Calculations on the nitrogen-germanium pair (NO–GeAl) in sapphire (alumina) (charge +1, spin 1/2, about C1 symmetry, nucleus: O with 4 Al at 1.86 to 2.05 Å, 2.7 Å from the atom with the most spin, mean of 2 alike) with HSE06 hybrid DFT yield an isotropic ¹⁷O hyperfine coupling a of -12.9 MHz, an axial ¹⁷O hyperfine coupling b (A∥ = a + 2b) of -7.52 MHz, a quadrupole coupling eQVzz/h of ¹⁷O of 2.39 MHz, a field-gradient asymmetry η of 0.56, a net spin on the atom (in its Voronoi cell) of 0.042 electrons and a net s spin on the atom (in its PAW sphere) of 0.002 electrons.
With r²SCAN on HSE06 geometries, we obtain for the zirconium-magnesium pair (ZrHf–MgHf) in m-hafnium oxide (charge -1, spin 1/2, about C1 symmetry, nucleus: O with 3 Hf at 2.04 to 2.18 Å, 2.71 Å from the atom with the most spin) (remark: this charge is never the stable one; in a test radical the isotropic part was over 25% off the all-electron value) an isotropic ¹⁷O hyperfine coupling a of -13.3 MHz and an axial ¹⁷O hyperfine coupling b (A∥ = a + 2b) of -10.5 MHz.